Simulation summary

Calculations on tetragonal Ba₂SrCaAu (No. 123) with r²SCAN yield a principal component of the electric field gradient at the gold site of -13.1 ×10²¹ V/m², a gold electric field gradient (EFG) asymmetry parameter of 0.00, an Au quadrupolar coupling constant CQ (absolute value) of 174 MHz and a frequency of the uppermost Au NQR line of 86.8 MHz.